Computed values

crystal; space group; theory; result
Ti3Ta2B6; Cmmm; r²SCAN; "nearest-neighbour B–B distance 1.75 Å; Ti–B nearest-neighbor distance 2.33 Å; Ta–B nearest-neighbor distance 2.37 Å"
La2MgGa4Al3; P-4m2; r²SCAN; "reflectivity at 450 nm 61 %; reflectivity at 550 nm 60 %; reflectivity at 633 nm 59 %; reflectivity at 650 nm 58 %"